According to PBE+U, LiCo11O17 in R3m has a formation energy of -1.31 eV per atom. At the PBE level, NdNi9Sn4 in I4/mcm shows a formation energy of -0.27 eV per atom. At the SevenNet-l3i5 (machine-learned potential) level, SnGa2O4 in Ama2 shows a formation energy of -1.66 eV per atom. At the r2SCAN+rVV10 level, pyrochlore Y2Mn2O7 (remark: doubtful: it includes the strain energy of another functional's geometry) shows a formation energy of -3.03 eV per atom.